Crystal, Space group, Case, Theory, Remark, Result
ordered Ta0.5Nb0.5B, R-3m, constrained to the TaNbC2 lattice, PBE, -, "DOS within ~0.2 eV of E_F 0.186 states/eV per atom; avg. Fermi velocity v_F 6.428 10⁵ m/s; intraband plasma frequency ω_p (isotropic average) 4.581 eV; ω_p (basal plane) 4.591 eV; Drude ħω_p (c-axis component) 4.561 eV; bulk resistivity × MFP, directional mean 17.63 10⁻¹⁶ Ω m²"
HfNbO4, P-4m2, "(001) biaxial strain, ε = +2%", LDA, "doubtful: the average over energy may be far from the value at the Fermi level itself, and can even change the other way", DOS within ~0.2 eV of E_F 0.652 states/eV per atom
hexagonal close-packed wolfram, -, -, PBE, -, DOS within ~0.2 eV of E_F 1.005 states/eV per atom
Ti3Sn, Cmcm, -1% [010] uniaxial strain, LDA, -, DOS within ~0.2 eV of E_F 0.932 states/eV per atom; strain energy 0.862 meV per atom; stress along the uniaxial loading direction (positive for tension) -1.401 GPa
ZrPdCo2Si4, Pm, at a pressure of 8 GPa, PBEsol, -, DOS within ~0.2 eV of E_F 0.409 states/eV per atom
CrWB2, Amm2, -, PBEsol, -, DOS within ~0.2 eV of E_F 0.566 states/eV per atom; avg. Fermi velocity v_F 4.191 10⁵ m/s
AgCu3Au2Sn2, Amm2, -, PBEsol, -, DOS within ~0.2 eV of E_F 0.271 states/eV per atom
Pd3Au3Sn2, R-3m, -, PBE, -, DOS within ~0.2 eV of E_F 0.408 states/eV per atom